GaZn$_{3}$Sc$_{4}$ [#229] / DFT (r2SCAN) / theoretical density 5.00 g/cm^3 / signed distance to the hull of all other phases (positive above) 0 meV/atom / cohesion energy 3.40 eV per atom / electronic DOS g(E$_{F}$) 0.75 per eV per atom